Crystal & System & Theory & Remark & Result \\
\hline
a Si dangling bond (backed by two Si and one Ge) near the interface of HfO2/SiO2 on Si0.75Ge0.25(001) strained to Si & 0.4 Å into the Si0.75Ge0.25 from interface 1, the upper (001) face of Si0.75Ge0.25 against SiO2, total charge 0, reaction: Si-H + H2O → Si-OH + H2 & HSE06 & one path at one site in one model; the molecule starts bonded to another atom; not checked against measurements & energy of the initial state relative to the neutral passivated site alone and H2O in the gas -1.46 eV \\
Si DB backed by three Si atoms near the Si(001)/HfO2 interface & 0.7 Å into the Si from interface 2, the lower (001) face of Si against HfO2, total charge 0, reaction: Si-Cl + H2O → Si-OH + HCl & r²SCAN+rVV10 & one path at one site in one model; an end point may not be fully relaxed; not checked against measurements & energy of the initial state relative to the neutral passivated site alone and H2O in the gas 0.12 eV \\
Ge DB backed by three Ge atoms near the Ge(001)/HfO2 interface & 0.7 Å into the Ge from interface 2, the lower (001) face of Ge against HfO2, total charge 0, reaction: Ge-H + H2O → Ge-OH + H2 & HISS & one path at one site in one model; may include a change elsewhere in the stack; not checked against measurements & energy of the initial state relative to the neutral passivated site alone and H2O in the gas -0.32 eV; energy of the transition state relative to the neutral passivated site alone and H2O in the gas 1.41 eV; energy of the final state relative to the neutral passivated site alone and H2O in the gas -0.33 eV \\
Si-centred dangling bond with O₂Si back-bonds near the interface of SiO2 on Si(001), model #2 & 0.9 Å into the amorphous SiO2 from interface 1, total charge 0, reaction: Si-Cl + H2O → Si-OH + HCl & HISS & one path at one site in one model; not checked against measurements & energy of the initial state relative to the neutral passivated site alone and H2O in the gas -0.08 eV; energy of the transition state relative to the neutral passivated site alone and H2O in the gas 1.45 eV; energy of the final state relative to the neutral passivated site alone and H2O in the gas -0.31 eV \\